PBEsol on HSE06 geometries predicts that a defect pair of substitutional Mg on the Si site and interstitial O (Mg_Si–O_i) in 4H-carborundum (space group P6_3mc, no. 186) (4H polytype, charge -1, spin 1/2, on the quasi-cubic site of Si, about Cs symmetry, nucleus: Mg with 1 O at 1.94 Å and 4 C at 2.05 to 2.34 Å, part of the defect, 2.34 Å from the atom with the most spin) has a ²⁵Mg quadrupolar coupling constant C_Q of 17.9 MHz and a spin density integrated over the atom's Voronoi cell of 0.022 electrons. DD-PBE0 on HSE06 geometries gives a defect pair of substitutional Mg on the Zr site and substitutional Y on the Zr site (Mg_Zr–Y_Zr) in monoclinic zirconium(IV) oxide (space group P2_1/c, no. 14) (charge 0, spin 1/2, about C1 symmetry, nucleus: Mg with 6 O at 1.98 to 2.30 Å, part of the defect, 2.3 Å from the atom with the most spin) a ²⁵Mg quadrupolar coupling constant C_Q of 4.69 MHz and a spin density integrated over the atom's Voronoi cell of 0.002 electrons. HSE gives Li on Mg's site next to Sc on Mg's site in MgO (space group Fm-3m) (charge +1, spin 1/2, about Cs symmetry, nucleus: Mg with 6 O at 2.01 to 2.21 Å, 2.21 Å from the atom with the most spin) (remark: HSE06, which gave the structure, may spread the hole too far) a ²⁵Mg quadrupolar coupling constant C_Q of 4.89 MHz, a η_Q of 0.02, a spin density integrated over the atom's Voronoi cell of 0.003 electrons, a s-orbital spin population in the atom's PAW sphere of -0.003 electrons and an integrated d spin density inside the atomic PAW sphere of 0.002 electrons. PBEsol on HSE06 geometries predicts that Mg on Hf's site next to Ti on Hf's site in monoclinic HfO2 (space group P21/c) (charge -1, spin 1/2, about C1 symmetry, nucleus: Mg with 6 O at 2.09 to 2.28 Å, part of the defect, 2.16 Å from the atom with the most spin) (remark: this charge is never the stable one) has a ²⁵Mg quadrupolar coupling constant C_Q of -5.23 MHz and a spin density integrated over the atom's Voronoi cell of -0.003 electrons.